Formula	Space group	Case	Method	Remark	Calculated band gap [eV]
Sc2BaSi2	P4mm	-	GW (G0W0 from PBE)	-	1.2
BiFeSrBaO6	F-43m	at 8 GPa	HSE06	not the ground state	0.0